When Cu on Ga's site in wurtzite GaN in P63mc (neutral, 2 unpaired electrons) is calculated with r²SCAN (remark: rough, as its electronic state depends on the k-points), the on-site force constant of Cu (softest direction) is 9.1 eV/Å², the on-site force constant of Cu (intermediate direction) is 10.2 eV/Å² and the on-site force constant of Cu (stiffest direction) is 12.6 eV/Å².